Experiment gives BaO (NaCl type, Fm-3m) a smallest direct gap of 3.98 eV (single crystal, 2 K, direct gap at X point). Within LDA, hexagonal BaO (P63/mmc) is found to have a calculated smallest direct gap of 2.013 eV.

Within PBE, orthorhombic Bi2TiFeO6 (Amm2) (-3% biaxial strain in the (001) plane) is found to have a largest spin moment on one atom of 3.381 μB, an energy relative to the unstrained cell of 16.88 meV/atom and a mean in-plane stress, positive in tension of -5.542 GPa.